First-principles data

Q: What does LDA give for Cd<sub>4</sub>SSe<sub>3</sub> [Pmmm, No. 47] (remark: doubtful)?
A: The density of states within about 0.2 eV of the Fermi energy is 0.191 states/eV per atom.

Task: estimate the PBEsol result for L21 Co<sub>2</sub>MnSi (+6.75% shear strain between [110] and [001]).
Answer: density of states within about 0.2 eV of the Fermi energy 0.302 states/eV per atom, mean magnitude of the group velocity on the Fermi surface 5.172 10⁵ m/s, spin polarization near the Fermi level 95.33 %, maximum atom-resolved spin moment 2.934 μ_B, strain energy 24.53 meV/atom and shear stress 10.89 GPa
Experimentally, unstrained Co2MnSi (L21, Fm-3m) has an ordered moment of 3.6 μB (for Mn).

Q: What does PBEsol give for C15 CaAl<sub>2</sub>?
A: The density of states within about 0.2 eV of the Fermi energy is 0.453 states/eV per atom.

Q: What does PBE give for YP [Fm-3m, No. 225]?
A: The density of states within about 0.2 eV of the Fermi energy is 0.103 states/eV per atom, the G<sub>Hill</sub> is 61.23 GPa, the VRH-averaged elastic modulus E is 148.6 GPa, the single-crystal elastic constant C11 is 201.4 GPa, the single-crystal elastic constant C12 is 28.95 GPa and the single-crystal elastic constant C44 is 48.55 GPa.

Task: estimate the r²SCAN result for Sr2ZrRuO6 [P4/mmm] (at 10 GPa) (remark: doubtful).
Answer: density of states within about 0.2 eV of the Fermi energy 0.179 states/eV per atom and spin polarization near the Fermi level -90.19 %

Task: estimate the AM05 result for LaTi<sub>2</sub>SbO<sub>6</sub> [Cm, No. 8] (at 16 GPa).
Answer: density of states within about 0.2 eV of the Fermi energy 0.172 states/eV per atom

Task: estimate the r²SCAN result for ThP<sub>2</sub> [P4/nmm, No. 129].
Answer: density of states within about 0.2 eV of the Fermi energy 0.381 states/eV per atom

Task: estimate the AM05 result for MgCu<sub>2</sub>TiO<sub>4</sub> [P-6m2, No. 187] (remark: doubtful).
Answer: density of states within about 0.2 eV of the Fermi energy 0.492 states/eV per atom and maximum atom-resolved spin moment 0.010 μ_B

Task: estimate the PBE result for an ultrathin sheet of HfPbPBr.
Answer: density of states within about 0.2 eV of the Fermi energy 0.394 states/eV per atom

Task: estimate the r²SCAN result for an ultrathin sheet of ZrMoP<sub>2</sub>Cl<sub>2</sub>.
Answer: density of states within about 0.2 eV of the Fermi energy 0.638 states/eV per atom and average in-plane Young's modulus Y<sub>2D</sub> 45.99 N/m

Task: estimate the WC result for cubic perovskite CaNbO<sub>3</sub> [Pm-3m, No. 221].
Answer: density of states within about 0.2 eV of the Fermi energy 0.233 states/eV per atom

Q: What does PBE give for VHI [P63/mmc] (at 6 GPa)?
A: The density of states within about 0.2 eV of the Fermi energy is 1.082 states/eV per atom, the spin polarization near the Fermi level is 100 % and the maximum atom-resolved spin moment is 2.418 μ_B.

Task: estimate the revTPSS result for Mg2PdZn [P4/mmm] (+1% uniaxial strain along [001]).
Answer: density of states within about 0.2 eV of the Fermi energy 0.308 states/eV per atom

Task: estimate the PBEsol result for NdCrO3 [Pm-3m] (remark: not the ground state).
Answer: density of states within about 0.2 eV of the Fermi energy 1.567 states/eV per atom, spin polarization near the Fermi level 98.83 % and maximum atom-resolved spin moment 3.099 μ_B
When NdCrO3 (Pnma) is measured, the ordered moment is 2.55 μB (for Cr, 4.2 K).

Task: estimate the r²SCAN result for HoAgTe<sub>2</sub> [I4<sub>1</sub>/amd, No. 141] (remark: doubtful).
Answer: density of states within about 0.2 eV of the Fermi energy 0.462 states/eV per atom and spin polarization near the Fermi level -75.92 %

Q: What does rev-vdW-DF2 give for Sr2N [R-3m] (on the lattice of Ba2N)?
A: The density of states within about 0.2 eV of the Fermi energy is 0.326 states/eV per atom and the mean magnitude of the group velocity on the Fermi surface is 4.908 10⁵ m/s.

Q: What does optB86b-vdW give for Th2Pd [I4/mcm]?
A: The density of states within about 0.2 eV of the Fermi energy is 1.104 states/eV per atom.

Task: estimate the PBE result for Hf<sub>2</sub>SiGe [Pmmm, No. 47] (on the lattice of Ti2SiGe).
Answer: density of states within about 0.2 eV of the Fermi energy 0.347 states/eV per atom

Task: estimate the LDA result for ScSbSe<sub>2</sub>Te [R3m, No. 160] (remark: doubtful).
Answer: density of states within about 0.2 eV of the Fermi energy 0.124 states/eV per atom

Task: estimate the AM05 result for SrZnAl<sub>2</sub>As [P3m1, No. 156].
Answer: density of states within about 0.2 eV of the Fermi energy 0.259 states/eV per atom

Q: What does optB88-vdW give for PdNiSi2 [P4mm]?
A: The density of states within about 0.2 eV of the Fermi energy is 0.281 states/eV per atom and the mean magnitude of the group velocity on the Fermi surface is 6.485 10⁵ m/s.

Q: What does PW91 give for TaVC<sub>2</sub> [P4/mmm, No. 123]?
A: The density of states within about 0.2 eV of the Fermi energy is 0.512 states/eV per atom and the mean magnitude of the group velocity on the Fermi surface is 5.133 10⁵ m/s.

Q: What does PBE give for TaNbSe<sub>5</sub> [Amm2, No. 38] (at 1 GPa)?
A: The density of states within about 0.2 eV of the Fermi energy is 0.585 states/eV per atom.

Task: estimate the SCAN result for IrAg [P-6m2, No. 187].
Answer: density of states within about 0.2 eV of the Fermi energy 0.993 states/eV per atom